First-principles data

ScYO₂S [P4mm], conduction electrons by HSE06+SOC -> Seebeck coefficient at 900 K (doping 1e+18 per cm³) -702 μV/K, Seebeck coefficient at 900 K (doping 1e+19 per cm³) -504 μV/K, Seebeck coefficient at 900 K (doping 1e+20 per cm³) -311 μV/K, Seebeck coefficient at 900 K (doping 1e+21 per cm³) -150 μV/K
delafossite AgLuO₂, valence-band holes by HSE06+SOC -> Seebeck coefficient at 900 K (doping 1e+18 per cm³) 825 μV/K, Seebeck coefficient at 900 K (doping 1e+19 per cm³) 627 μV/K, Seebeck coefficient at 900 K (doping 1e+20 per cm³) 429 μV/K, Seebeck coefficient at 900 K (doping 1e+21 per cm³) 233 μV/K
lanthanum fluoride [P6₃/mmc], valence-band holes by r²SCAN+SOC -> Seebeck coefficient at 900 K (doping 1e+18 per cm³) 773 μV/K, Seebeck coefficient at 900 K (doping 1e+19 per cm³) 574 μV/K, Seebeck coefficient at 900 K (doping 1e+20 per cm³) 377 μV/K, Seebeck coefficient at 900 K (doping 1e+21 per cm³) 191 μV/K
Ga₆Ca₅O₁₄ [Cmc2₁], conduction electrons by HSE06+SOC -> Seebeck coefficient at 900 K (doping 1e+18 per cm³) -518 μV/K, Seebeck coefficient at 900 K (doping 1e+19 per cm³) -322 μV/K, Seebeck coefficient at 900 K (doping 1e+20 per cm³) -143 μV/K
CuCsO [Cmcm], conduction electrons by r²SCAN+SOC (remark: The undoped crystal's own electrons and holes change the coefficient by 10 μV/K or more up to 10¹⁸ per cm³ at 900 K, and the second set's often at heavier doping and lower temperature too. Those values hang on the gap, and on giving electrons and holes the same relaxation time. r2SCAN usually makes a gap too narrow. HSE06 gives these bands a gap of 2.20 eV) -> Seebeck coefficient at 900 K (doping 1e+18 per cm³) -663 μV/K, Seebeck coefficient at 900 K (doping 1e+19 per cm³) -485 μV/K, Seebeck coefficient at 900 K (doping 1e+20 per cm³) -290 μV/K, Seebeck coefficient at 900 K (doping 1e+21 per cm³) -113 μV/K
zinc silicate phase III, valence-band holes by r²SCAN+SOC -> Seebeck coefficient at 900 K (doping 1e+18 per cm³) 812 μV/K, Seebeck coefficient at 900 K (doping 1e+19 per cm³) 614 μV/K, Seebeck coefficient at 900 K (doping 1e+20 per cm³) 416 μV/K, Seebeck coefficient at 900 K (doping 1e+21 per cm³) 226 μV/K
double perovskite WCdSr₂O₆ [P2₁/c], valence-band holes by HSE06+SOC -> Seebeck coefficient at 900 K (doping 1e+18 per cm³) 842 μV/K, Seebeck coefficient at 900 K (doping 1e+19 per cm³) 643 μV/K, Seebeck coefficient at 900 K (doping 1e+20 per cm³) 445 μV/K, Seebeck coefficient at 900 K (doping 1e+21 per cm³) 249 μV/K
Ba2YNbO6 [Fm-3m], electrons by r²SCAN+SOC -> Seebeck coefficient at 900 K (doping 1e+18 per cm³) -775 μV/K, Seebeck coefficient at 900 K (doping 1e+19 per cm³) -577 μV/K, Seebeck coefficient at 900 K (doping 1e+20 per cm³) -378 μV/K, Seebeck coefficient at 900 K (doping 1e+21 per cm³) -182 μV/K